| formula | symmetry | case | method | spin density integrated over the atom's Voronoi cell [electrons] |
|---|---|---|---|---|
| monoclinic hafnium(IV) oxide | - | Ir-on-Hf substitution (IrHf), charge 0, spin 1/2, about C1 symmetry, nucleus: Hf with 7 O at 2.05 to 2.29 Å, 3.35 Å from the atom with the most spin | r2SCAN on HSE06 geometries | 0.001 |
| 4H-SiC | P63mc | Sc on Si's site next to vanadium (V, which isn't a vacancy) on Si's site, 4H polytype, charge -1, spin 1/2, on the quasi-cubic site of Si and the quasi-cubic site of Si, about C1 symmetry, nucleus: Si with 4 C at 1.86 to 1.89 Å, 3.07 Å from the atom with the most spin, mean of 2 alike | DD-PBE0 on HSE06 geometries | 0.008 |